DFT results

compound, space group, system, theory, volume [Å³ per atom]
tetragonal FeNi4Zn3, "P4/mmm, tetragonal", under biaxial strain of +2% in the (001) plane, SevenNet-l3i5 (machine-learned potential), 12.0